First-principles data

## amorphous SiC:H with a hydrogen content of 42 at.% (simulation cell Si40C44H60), reaction Si-CH3 + NH3 → Si-NH2 + CH4 of one molecule with one Si-CH3 bond, at one 1.89 Å bond picked as typical, with the attacked Si bonded to 4 C, and the leaving C to 3 H and 1 Si at angles of 111°, 111° and 112° to the bond, at the transition state
r²SCAN+rVV10 results
remark: the glass is a bond-switching model
Bader charge on the attacked Si atom: 2.66 e
Bader charge q(C) of the leaving atom: -0.40 e
AIM charge on the nitrogen atom from the reactant molecule: -1.45 e
Bader charge on the transferred H atom: 0.51 e

## OSG (SiCOH) with two methyl groups per three Si atoms (modeled as Si27C18O45H54), reaction Si-O + H2 → Si-H + H-O of one molecule with one Si-O bond, product, one typical site with d(Si–O) = 1.64 Å and ∠Si–O–Si = 134° before reaction, attacked Si bound to 3 O + 1 C, leaving O to 2 Si
r²SCAN+rVV10 results
remark: the glass is a bond-switching model
Bader charge on the attacked Si atom: 3.01 e
Bader charge q(O) of the leaving atom: -1.45 e
Bader charge of the molecule's attacking hydrogen: -0.68 e
Bader charge on the transferred H atom: 0.63 e

## Si36N22C28H54 model of a-SiCN:H at 39 at% H, reaction Si-CH3 + NH3 → Si-NH2 + CH4 of one molecule with one Si-CH3 bond, at one 1.85 Å bond picked for a low product, with the attacked Si bonded to 2 N and 2 C, and the leaving C to 3 H and 1 Si at angles of 108°, 110° and 114° to the bond, before the molecule comes
r²SCAN+rVV10 results
remark: the glass is a bond-switching model
Bader charge on the attacked Si atom: 2.96 e
Bader charge q(C) of the leaving atom: -0.75 e

## amorphous SiO2, reaction Si-O + H2O → Si-OH + H-O of one molecule with one Si-O bond, at one 1.63 Å bond picked as typical, with the attacked Si bonded to 4 O, and the leaving O to 2 Si at an angle of 126° to the bond, with the molecule beside it, before it reacts
r²SCAN+rVV10 results
remark: a learned potential made the glass
Bader charge on the attacked Si atom: 3.26 e
Bader charge q(O) of the leaving atom: -1.63 e
AIM charge on the oxygen atom from the reactant molecule: -1.25 e
Bader charge on the transferred H atom: 0.62 e